Ti2Ir3In2 [R-3m] / PBEsol with spin–orbit coupling / intraband plasma frequency Ω$_p$ 3.2 eV / Fermi-surface rms of the electron group velocity 0.40 ×10⁶ m/s / electron–phonon coupling-weighted log-average phonon energy ħω_log 15 meV / root-mean-square phonon energy ħω_2 weighted by electron–phonon coupling 20 meV / Eliashberg function moment 2∫ω α²F(ω) dω 96 meV² / phonon energy at which the cumulative electron-phonon coupling λ(ω) reaches half its total 15 meV
gadolinium nickel borocarbide [I4/mmm] / DFT (PBEsol) / spin-resolved plasma frequency (majority channel) 3.3 eV / density of states at the Fermi energy in the majority spin channel 0.22 per eV per atom / e–ph coupling parameter λ$_{maj}$ of majority-spin electrons 0.44 / majority-spin transport electron-phonon coupling constant 0.48 / minority-spin plasma energy 3.1 eV / Fermi-level DOS of minority-spin electrons 0.33 per eV per atom
Hf-Rh-In compound Hf$_3$Rh$_2$In$_3$ [P$\bar{6}$2m] / DFT (r2SCAN) / intraband plasma frequency Ω$_p$ 3.7 eV / Fermi-surface rms of the electron group velocity 0.50 ×10⁶ m/s / total density of states at E$_F$ (spin up + spin down) 0.41 per eV per atom / electron–phonon coupling constant λ 0.32 / transport EPC parameter 0.35 / phonon energy ħω where cumulative λ$_{tr}$(ω) reaches λ$_{tr}$/2 12 meV
DyRu2Si2 [I4/mmm] / DFT (r2SCAN) / a-axis plasma energy 4.2 eV / Drude plasma energy ħω_p in the c direction 5.6 eV